Simulation summary

Calculations on RuCp adsorbed on Ru(0001) with r²SCAN+rVV10//rev-vdW-DF2 (remark: the same calculation in rev-vdW-DF2 missed its lab check) yield a ΔE_f (vs. Ru(s), CH4(g), H2(g)) of 5.45 eV.
With DD-PBE0, we obtain for F_O in low-density a-InGaZnO4 (5.24 g/cm³) (relative to half a molecule each of F2 and O2, electron chemical potential at the CBM, O site with original nearest neighbours Ga at 1.86, 1.88 Å and Zn at 2.04 Å) (remark: a learned potential made the glass; not checked against measurements; one site in one model) an E_f (q = +1) of -0.28 eV and an E_f (q = -1) of 0.06 eV.
Calculations on interstitial F in amorphous In-Ga-Zn oxide (In:Ga:Zn = 1:4:1) (at a site where it rests at charge -1 as a fluoride ion, with F bonded to Ga at 2.07 Å, Ga at 2.24 Å, In at 2.35 Å, Fermi level at the conduction band minimum, against ½F2) with r2SCAN (remark: a learned potential made the glass; not checked against measurements; one site in one model) yield an E_f (q = -1) of -3.18 eV.
With rev-vdW-DF2, we obtain for the CH2C(NH)NH2 adsorbate on the Ni/Si-terminated NiSi(111) facet (remark: this method missed its lab check) a formation energy (gas-phase references: CH4, NH3, H2) of 1.09 eV.
With optB88-vdW//rev-vdW-DF2, we obtain for acac adsorbed on Si-terminated NiSi2(111) (acac: acetylacetonate) (remark: the same calculation in rev-vdW-DF2 missed its lab check) a formation energy (gas-phase references: CH4, H2O, H2) of 3.78 eV.
Calculations on Co(CO)2 adsorbed on Si-terminated CoSi2(111) with 16.1 × 10¹⁴ atoms/cm² of predeposited Si (simulation cell of 1.12 nm² in the surface plane) with r²SCAN+rVV10//rev-vdW-DF2 (remark: the same calculation in rev-vdW-DF2 missed its lab check on clean surfaces) yield a ΔE_form (ref. Co(s), CH4(g), H2O(g), H2(g)) of 3.02 eV and an adsorption energy penalty vs. the clean surface (positive = weaker binding) of 0.37 eV.
With HSE06, we obtain for F on O's site in amorphous In-Ga-Zn oxide (In:Ga:Zn = 5:1:3) (mean over sites, Fermi level at the conduction band minimum, against ½F2 and ½O2) (remark: a learned potential made the glass; not checked against measurements; some sites trap no further electrons; some of its traps are shallow in r2SCAN, and may ionise in a larger cell) an E_f (q = -1) of 0.89 eV.
With r2SCAN, we obtain for N on O's site in amorphous In-Zn oxide (In:Zn = 2:1) (at an O site originally bonded to Zn at 1.94 Å, Zn at 2.03 Å, In at 2.19 Å, In at 2.20 Å, Fermi level at the conduction band minimum, against ½N2 and ½O2) (remark: a learned potential made the glass; not checked against measurements, and a related check on crystals missed; one site in one model) an E_f (q = +1) of 5.04 eV.